Calculated properties

Formula, Case, Theory, Remark, Result
amorphous In-Ga oxide (In:Ga = 1:5), "O atom (neighbours Ga at 1.84 Å (which has 4 O), Ga at 1.90 Å (5 O), Ga at 1.98 Å (6 O)), defect-free, quenched sample 1, 1 eV broadening, energy scale calibrated to ZnO's measured peak", r2SCAN with half a core hole, such values missed their lab check; a learned potential made the glass, rising-edge energy at 0.25 Mb in the O K-edge absorption spectrum 532.61 eV; O K-edge XAS centroid (528–548 eV) 539.60 eV; oxygen K-edge absorption peak energy (1st of 3 peaks) 535.2 eV; O K-edge absorption peak energy (2nd of 3 peaks) 539.5 eV; energy position of peak 3 of 3 in the O K-edge absorption spectrum 541.8 eV
amorphous Ga-Zn-O with Ga:Zn = 1:1, "O atom (of a hydroxyl; neighbours Ga at 1.88 Å (which has 4 O), Ga at 1.90 Å (4 O); H at 1.003 Å; 1.0 Å from the defect) at interstitial H (charge +1; as a hydroxyl; nearest metals Ga at 2.4 Å, Ga at 2.5 Å, Zn at 2.8 Å, Zn at 2.8 Å and Ga at 3.0 Å), broadening of 1 eV, energy axis shifted so the ZnO peak matches experiment", r2SCAN with half a core hole, such values missed their lab check; a learned potential made the glass, rising-edge energy at 0.25 Mb in the O K-edge absorption spectrum 534.55 eV; O K-edge XAS centroid (528–548 eV) 540.61 eV; oxygen K-edge absorption peak energy (1st of 2 peaks) 539.8 eV; O K-edge absorption peak energy (2nd of 2 peaks) 541.4 eV
amorphous In-Ga-Zn oxide (In:Ga:Zn = 10:1:1), "O atom (neighbours Ga at 1.87 Å (which has 4 O), Zn at 1.89 Å (4 O), In at 2.24 Å (5 O), In at 2.55 Å (5 O)), defect-free, quenched sample 7, 1 eV broadening, energy scale calibrated to ZnO's measured peak", r2SCAN with a full core hole, such values missed their lab check; a learned potential made the glass, rising-edge energy at 0.25 Mb in the O K-edge absorption spectrum 532.04 eV; O K-edge XAS centroid (528–548 eV) 538.59 eV; oxygen K-edge absorption peak energy (1st of 3 peaks) 533.9 eV; O K-edge absorption peak energy (2nd of 3 peaks) 537.8 eV; energy position of peak 3 of 3 in the O K-edge absorption spectrum 544.5 eV
"In-Ga-Zn oxide (amorphous, 2:3:1 metal atomic ratio)", "O atom (neighbours Ga at 1.84 Å (which has 5 O), Ga at 1.84 Å (4 O)), quenched, defect-free, sample ID 7, 1 eV broadening applied, energy calibrant: measured ZnO peak", r2SCAN with a full core hole, such values missed their lab check; a learned potential made the glass, rising-edge energy at 0.25 Mb in the O K-edge absorption spectrum 531.65 eV; O K-edge XAS centroid (528–548 eV) 538.54 eV; oxygen K-edge absorption peak energy (1st of 4 peaks) 533.7 eV; O K-edge absorption peak energy (2nd of 4 peaks) 537.9 eV; energy position of peak 3 of 4 in the O K-edge absorption spectrum 540.3 eV; energy of the 4th of 4 peaks in the oxygen K-edge X-ray absorption spectrum 545.8 eV